[ωB97M-V//ωB97X-D3(BJ)] gas-phase dissociation Zn(CH2SiMe3)Cl⁺ → Zn(CH2SiMe3) + Cl⁺ (remark: not checked against measurements): dissociation energy D_0 = 8.53 eV
[DFT-PBEsol] polar orthorhombic Hf0.5Zr0.5O2 (space group 29) with a cation-site Ge fraction of 9.38%, stress-free, one quasi-random Zr15Hf14Ge3O64 cell, single domain, axis 1 the long one and 3 along the polarization as counted from fluorite (remark: not checked against measurements): piezoelectric modulus e33 = -1.76 C m⁻², piezoelectric modulus e31 = -2.45 C m⁻², piezoelectric modulus e32 = -1.73 C m⁻², piezoelectric modulus e15 = -0.47 C m⁻², piezoelectric modulus e24 = 1.03 C m⁻²